First-principles data

Formula & System & Theory & Remark & Result \\
\hline
transition state in the aqueous cleavage of the Sc-O bond of ScF2(H2O)-OSc(OH)2(H2O) (a cluster model of Sc2O3) by OH⁻ & 3 further explicit waters, etchant at 1 mol/L, hydrolysis; at this point: Sc-O breaks & B3LYP-D4/C-PCM & - & Sc–O(leaving group) distance 3.131 angstrom; absolute value of the imaginary frequency 78 cm^-1 \\
gaseous Sc(OH)2⁻ & singlet, anion of: dihydroxoscandium & ωB97X-D3(BJ) & - & distance from the scandium centre to a ligand oxygen atom 1.895 angstrom; ∠O–Sc–O 128 degrees \\
the second intermediate in the aqueous cleavage of the Sc-O bond of Sc(OH)F(H2O)-OSc(OH)2(H2O) (a cluster model of Sc2O3) by HF2⁻ & 3 further explicit waters, etchant at 1 mol/L, a path on which the metal first binds the new group; at this point: with the bond whole and a new group other than water on the metal & B3LYP-D4/C-PCM & - & Sc–O(leaving group) distance 2.147 angstrom \\
gaseous ScOCl⁻ & doublet, anion of: chlorooxoscandium & ωB97X-D3(BJ) & - & Sc–O interatomic distance 1.695 angstrom; Sc–Cl interatomic distance 2.444 angstrom; ∠Cl–Sc–O 121 degrees \\
first intermediate in the cleavage of the Sc–O bond of the Sc$_{2}$O$_{3}$ cluster model Sc(OH)F(H$_{2}$O)-OSc(OH)$_{2}$(H$_{2}$O) by H$_{3}$PO$_{4}$ in aqueous solution & 3 further explicit waters, etchant at 1 mol/L, a path on which the metal first binds the new group; at this point: with the bond whole and a new group other than water on the metal & B3LYP-D4/C-PCM & - & Sc–O(leaving group) distance 2.138 angstrom \\
the first transition state in the aqueous cleavage of the Sc-O bond of Sc(OH)F(H2O)-OSc(OH)2(H2O) (a cluster model of Sc2O3) by HCl & 3 further explicit waters, etchant at 1 mol/L, its parts already together, a path on which the metal first binds the new group; at this point: Sc-Cl forms & B3LYP-D4/C-PCM & the vibrations don't confirm a saddle & Sc–O(leaving group) distance 2.086 angstrom; absolute value of the imaginary frequency 29 cm^-1; incipient Sc–Cl bond length 3.617 angstrom; angle θ between the incipient bond and the bond to the leaving group (LG) 87 degrees \\
TS1 (Sc(OH)$_{2}$(H$_{2}$O)-OSc(OH)$_{2}$(H$_{2}$O) + H$_{3}$PO$_{4}$, Sc–O cleavage, Sc$_{2}$O$_{3}$ cluster model, aq.) & 3 further explicit waters, etchant at 1 mol/L, a path on which the metal first binds the new group; at this point: Sc-O forms & B3LYP-D4/C-PCM & - & Sc–O(leaving group) distance 2.070 angstrom; absolute value of the imaginary frequency 96 cm^-1; incipient Sc–O bond length 2.987 angstrom; angle θ between the incipient bond and the bond to the leaving group (LG) 76 degrees \\
second transition state in the aqueous cleavage of the Sc-O bond of Sc(OH)2(H2O)-OSc(OH)2(H2O) (a cluster model of Sc2O3) by H2O2 (keeping its O-O bond) & 3 further explicit waters, etchant at 1 mol/L, a path on which the metal first binds the new group; at this point: H transfer & B3LYP-D4/C-PCM & - & Sc–O(leaving group) distance 2.148 angstrom; absolute value of the imaginary frequency 650 cm^-1 \\
transition state of the first step in aqueous-phase Sc-O cleavage of the Sc$_{2}$O$_{3}$ model compound Sc(OH)$_{2}$(H$_{2}$O)-OSc(OH)$_{2}$(H$_{2}$O) by HF plus H$_{3}$O⁺ & 3 further explicit waters, etchant at 1 mol/L, its parts already together, a path on which the metal first binds the new group; at this point: Sc-F forms & B3LYP-D4/C-PCM & - & Sc–O(leaving group) distance 2.066 angstrom; absolute value of the imaginary frequency 111 cm^-1; incipient Sc–F bond length 2.879 angstrom; angle θ between the incipient bond and the bond to the leaving group (LG) 77 degrees \\